Calculated properties

| compound | case | functional | remark | εr^S (static, mean) | out-of-plane static dielectric constant (constant strain, c axis in plane) | lowest eigenvalue of the clamped static dielectric tensor | intermediate principal component of the static permittivity tensor (clamped) | largest principal static εr at constant strain |
|---|---|---|---|---|---|---|---|---|
| tetragonal (P42/nmc) ZrO2 with Lu on 6.25% of the cation sites and compensating vacancies on 1.56% of the O sites | clamped to the polar phase's (001) plane at 0% biaxial strain, in its own lowest orientation, one quasi-random Zr30Lu2O63 cell | r2SCAN+rVV10 | this method missed its lab check | 45.1 | 58.5 | 19.7 | 53.8 | 62.0 |